[r²SCAN+D3(BJ)-ATM] InScSe2O6F2 in Pm (remark: doubtful: it includes the strain energy of another functional's geometry): formation energy = -2.03 eV/atom
[r²SCAN] MgB2C2 in I4/mcm: volume = 9.1 Å³/atom
[rMS-RPBEl] SrBaRbO6Br in R3m (remark: doubtful: it includes the strain energy of another functional's geometry): formation energy = -1.08 eV/atom
[PET-OMat-S+D3(BJ) (machine-learned potential)] half-Heusler ZnLiN, +1% uniaxial deformation along [111] (remark: without LO-TO splitting): highest zone-center phonon = 484 cm-1